DFT results

According to r2SCAN, CdAlSbSe(11-20) surface in R3m, No. 160 (15.2 Å thin film) has an IP of 5.3 eV. At the r2SCAN level, MoGe2O6(001) surface in C2/c, No. 15 (10.6 Å thin film) shows a surface formation energy of 0.6 J/m^2. At the r2SCAN level, the neutral Au_{Pt} defect (next to 1 Au and 11 Pt) in Pt8Au in I4/mmm, No. 139 (periodic cell with 27 atoms) shows a N(E) within ~0.4 eV of EF of 1.364 states/eV per atom. At the PBEsol level, Zn substituting for Si in HfWSi in Pnma (1 in 8) shows a N(E) within ~0.4 eV of EF of 0.324 states/eV per atom. At the r2SCAN level, the (11-20) surface of HgZn3S3Te in P3m1 (10.0 Å film) shows a surface formation energy of 0.2 J/m^2. At the PET-OMat-S (machine-learned potential) level, Fe2Co(001) surface in Fmmm, No. 69 (5.9 Å thin film) shows a surface formation energy of 2.5 J/m^2. According to MS-PBEl, the neutral V_{Sn} defect in SnSb11 in P3m1, No. 156 (periodic cell with 48 atoms) has a N(E) within ~0.4 eV of EF of 0.341 states/eV per atom. According to PBEsol+DMFT, Cr3Rh5 in Amm2 has a max. long-lived d moment (PM state) of 1.849 μB, an instantaneous d-shell moment (maximum over sites) of 2.783 μB and a quasiparticle mass enhancement of 2.346. At the LDA level, the Li_{Si} defect in HfNi2Si2 in I4/mmm, No. 139 (25% Li-doped) shows a N(E) within ~0.4 eV of EF of 0.623 states/eV per atom. At the HISS level, Bi3SbTe6(010) surface in P21/m, No. 11 (8.6 Å thin film) shows an electron affinity (EA) of 4.0 eV. According to r2SCAN, the (11-20) surface of KRhF6 in R-3 (11.2 Å film) has an IP of 8.2 eV. According to r2SCAN+rVV10, W2Mo8Cr(100) surface in C2/m, No. 12 (22.9 Å thin film) has a vacuum work function of 4.4 eV. According to PBEsol, the Nb_{Sb} defect (3-fold site) in Sb2AsS2 in C2/m, No. 12 (on 1 of 12 sublattice sites) (remark: doubtful: it includes the strain energy of another functional's geometry) has a substitutional energy of 0.4 eV. At the r2SCAN level, Ti2NbMo3(010) surface in Amm2, No. 38 (4.4 Å thin film) shows a surface formation energy of 2.5 J/m^2. According to PBEsol, NiSb7Te6 in Cm, No. 8 (far configuration) has a lattice parameter a of 14.49 Å, a b-axis length of 8.368 Å, a cell length c of 14.01 Å and a closest separation of the Ni atom pair of 5.269 Å. At the r2SCAN level, the neutral V_{Zr} defect (site 1 of 3) in Zr5SnSb2 in C2/c, No. 15 (periodic cell with 32 atoms) shows a N(E) within ~0.4 eV of EF of 0.687 states/eV per atom. According to PBEsol, a neutral Zr vacancy in Zr6Ti12O in R-3m (38-atom cell) has a N(E) within ~0.4 eV of EF of 1.215 states/eV per atom. At the PBEsol level, Mg2GeSe4 in I-42m, No. 121 shows a bulk modulus K of 28 GPa. At the vdW-DF-C09 level, the neutral V_{Rh} defect in Ca2Rh3P in R-3m, No. 166 (supercell size: 24 atoms, reference: pure elements) (remark: doubtful: it includes the strain energy of another functional's geometry) shows an E_form of 1.5 eV. According to HSE06+D3(BJ), RbKBrI(110) surface in P4/mmm, No. 123 (3.5 Å thin film) has a computed E_gap of 4.9 eV. According to r2SCAN, the neutral V_{Te} defect (3-fold site) in Nb2Te3 in P21/m, No. 11 (Te-rich case, periodic cell with 30 atoms) has an E_form of 2.8 eV. According to PBEsol, SnGe(10-10) surface in P63mc, No. 186 (film thickness: 15.0 Å, termination: H) has a computed E_gap of 0.2 eV. According to WC, Sr2MnAsO6 in I4/m, No. 87 has a largest single-site spin moment (m_max) of 3.441 μB. At the HSE12s level, V5W4Cr(110) surface in P4/mmm, No. 123 (4.3 Å thin film) shows a computed E_gap of 0.0 eV. According to HSE06, vanadium substituting for Ti in MgTiCu4In2 in P4/mmm, No. 123 (on 1 of 4 sublattice sites) (remark: doubtful: it includes the strain energy of another functional's geometry) has a substitutional energy of 1.1 eV. At the PBEsol+SOC level, TaPtCu4 in F-43m, No. 216 (remark: doubtful: the average over energy may be far from the value at the Fermi level itself, and can even change the other way) shows a N(E) within ~0.4 eV of EF of 0.444 states/eV per atom. According to r2SCAN, the I_{Te} defect (site 3 of 5) in a sheet of In2Ga4Te5Se (on 1 of 15 sublattice sites) (remark: doubtful) has a vacuum work function of 3.6 eV. According to MACE-MPA-0 (machine-learned potential), YScC3N6 in Cm has an E_form of -0.8 eV atom⁻¹. At the r2SCAN level, Ca3Sc3ZnS8 in R-3m, No. 166 shows a N(E) within ~0.4 eV of EF of 0.247 states/eV per atom. According to r2SCAN+rVV10, the Cu_{Co} defect in Co4B6O13 in I-43m, No. 217 (on 1 of 8 sublattice sites) (remark: not the ground state) has a total spin moment ms of the cell of 22 μB and a largest single-site spin moment (m_max) of 2.615 μB. According to DD-PBE0, the Pb_{Sn} defect in TlSnGaF6 in P3, No. 143 (on 1 of 6 sublattice sites) has a computed maximum bandgap in the neighbourhood of the Fermi energy of 7.022 eV and a computed HOMO-LUMO gap of 7.022 eV. At the rSCAN level, Sc3Hf2Sb3 in P63/mcm shows a N(E) within ~0.4 eV of EF of 0.603 states/eV per atom.